Simulation summary

| crystal | symmetry | system | method | remark | ²⁵Mg isotropic hyperfine coupling constant [MHz] | anisotropic ²⁵Mg hyperfine coupling constant b (A∥ = a + 2b) [MHz] |
|---|---|---|---|---|---|---|
| MgO | Fm-3m | Au on Mg's site, charge 0, spin 1/2, about D4h symmetry, nucleus: Mg with 6 O at 1.93 to 2.13 Å, 4.3 Å from the atom with the most spin, mean of 2 alike | DD-PBE0 on HSE06 geometries | the isotropic part lacks core polarization | 0.59 | 0.00 |